* ZnCdMg2Te4 (Pm, no. 6): SevenNet-l3i5 (machine-learned potential) (remark: without LO-TO splitting) highest-frequency Γ mode without LO–TO splitting 240 cm-1